PbSi3Ge4 (P-4m2) by MACE-MPA-0 (machine-learned potential) => formation energy 0.1 eV atom⁻¹
PbCdSe2 (Cm) by SevenNet-0 (machine-learned potential) (remark: doubtful: it includes the strain energy of another functional's geometry) => formation energy -0.4 eV atom⁻¹
ordered Ca0.5Sr0.5NbO3 (P4/mmm) by r2SCAN meta-GGA => formation energy -3.1 eV atom⁻¹
La2ScInO6 (Fm-3m) by DFT (PBEsol) => formation energy -2.9 eV atom⁻¹
KYHf2Se6 (Amm2) by PET-OMat-S (machine-learned potential) => formation energy -1.3 eV atom⁻¹
FePd (R-3m) by DFT (PBEsol) (remark: doubtful: it includes the strain energy of another functional's geometry) => formation energy 0.0 eV atom⁻¹
CuZrH6 (R-3m) by r2SCAN meta-GGA (remark: doubtful: it includes the strain energy of another functional's geometry) => formation energy 0.0 eV atom⁻¹
WTiO4 (Cmmm) by revPBE => formation energy -2.4 eV atom⁻¹